Simulation summary

| compound | space group | case | theory | remark | result |
|---|---|---|---|---|---|
| AlCrSe3 | Pnma, #62 | - | r2SCAN | - | highest phonon frequency 410 cm-1; mean phonon frequency 199 cm-1; Debye temperature of the mean phonon frequency 382 K; widest phonon gap 59 cm-1; zero point energy 37.0 meV/atom; isochoric specific heat at 298 K 0.360 J/(g K) |
| MgCdSe2 | P-4m2, #115 | CB electrons | r²SCAN + SOC | - | highest power factor over relaxation time (300 K) 1.7 ×10¹⁰ W/(m K² s); highest power factor over relaxation time (600 K) 4.6 ×10¹⁰ W/(m K² s); highest power factor over relaxation time (900 K) 8.2 ×10¹⁰ W/(m K² s) |
| Na4Ga3Ge3O12Cl | P-43n, #218 | 300 K | r2SCAN | - | frequency below which heat is carried (50%) 37 cm-1; frequency below which heat is carried (90%) 91 cm-1 |
| LiBeBO3 | P-1, #2 | 600 K | r2SCAN | - | frequency below which heat is carried in 100 nm grains (50%) 126 cm-1; frequency below which heat is carried in 100 nm grains (90%) 455 cm-1 |
| monazite-type bismuth phosphate | P2_1/c, #14 | hole carriers | HSE06 + SOC | - | highest power factor over relaxation time (300 K) 14 ×10¹⁰ W/(m K² s); highest power factor over relaxation time (600 K) 27 ×10¹⁰ W/(m K² s); highest power factor over relaxation time (900 K) 32 ×10¹⁰ W/(m K² s) |
| Sr2ZnAsN | P2_1/m, #11 | 600 K | r2SCAN | - | cubic forces at classical thermal displacements percent of harmonic 27; four phonon percent of heat carrying phonons scattering 14; tunnelling percent of conductivity 10 |
| BaCa2P2 | P-3m1 | electrons | r²SCAN + SOC | - | Seebeck coefficient at 600 K (doping 1e+18 per cm³) -626 μV/K; Seebeck coefficient at 600 K (doping 1e+19 per cm³) -428 μV/K; Seebeck coefficient at 600 K (doping 1e+20 per cm³) -236 μV/K; Seebeck coefficient at 600 K (doping 1e+21 per cm³) -82 μV/K |
| BiCr(PO4)2 | P-3m1, #164 | - | r²SCAN+U | has imaginary modes; without LO-TO splitting | highest zone-center phonon frequency 1126 cm⁻¹ |
| YRh2Ge2 | I4/mmm, #139 | - | r2SCAN | - | plasma energy (a) 3.4 eV; plasma energy (c) 5.2 eV |
| Cu3TaTeSe2S | Cm | - | r2SCAN | - | largest Pockels coefficient 1.43 pm/V; largest n3r 26.8 pm/V; largest n3r over the permittivity along the field 3.68 pm/V |
| Sb2S3 | P21/m | holes | r²SCAN + SOC | The undoped crystal's own electrons and holes change the coefficient by 10 μV/K or more up to 10¹⁸ per cm³ at 900 K, and the second set's often at heavier doping and lower temperature too. Those values hang on the gap, and on giving electrons and holes the same relaxation time. r2SCAN usually makes a gap too narrow. HSE06 gives these bands a gap of 1.41 eV | highest power factor over relaxation time (300 K) 12 ×10¹⁰ W/(m K² s); highest power factor over relaxation time (600 K) 34 ×10¹⁰ W/(m K² s); highest power factor over relaxation time (900 K) 57 ×10¹⁰ W/(m K² s) |
| CrSnRuO6 | P4_2nm, #102 | - | HSE06 | - | electronic permittivity 6.80; refractive index 2.61; birefringence 0.210; reflectance below the gap 0.199; electronic polarisability 15.4 Å³ per formula unit |
| sulfur dioxide (SO2) | Aea2, #41 | - | r²SCAN+rVV10 | - | mean on site force constant (S) 715 N/m; mean on site force constant (O) 359 N/m |
| double perovskite barium nickel tungstate | - | - | r²SCAN+U | - | mean linear thermal expansion (100 K) 5.9 ppm/K; mean linear thermal expansion (200 K) 9.0 ppm/K; mean linear thermal expansion (300 K) 10.3 ppm/K; mean linear thermal expansion (400 K) 11.0 ppm/K; mean linear thermal expansion (500 K) 11.4 ppm/K; mean linear thermal expansion (700 K) 11.7 ppm/K |
| YCuSe2 | C2/m, #12 | - | r2SCAN | - | nearest neighbours (Cu–Se) 2.45 Å; nearest neighbours (Y–Se) 2.85 Å |
| AgCuFe2O4 | P-6m2 | - | r²SCAN+U | - | mean phonon frequency (Ag) 119 cm-1; mean phonon frequency (Cu) 158 cm-1; mean phonon frequency (Fe) 238 cm-1; mean phonon frequency (O) 445 cm-1 |